{"formula": "tetragonal AlPmSr2O5", "sg": "P4mm, No. 99", "xc": "DFT (PBEsol)", "PBEsol temperature derivative of pressure at constant volume and 300 K [MPa/K]": 4.41}
{"formula": "rhombohedral MgGeO3", "sg": "R32, No. 155", "xc": "DFT (r2SCAN)", "mass density [g/cm^3]": 5.01, "energy relative to competing phases [meV/atom]": 69, "lab value": "MgGeO3 (ilmenite, R-3): density = 4.97 g/cm³"}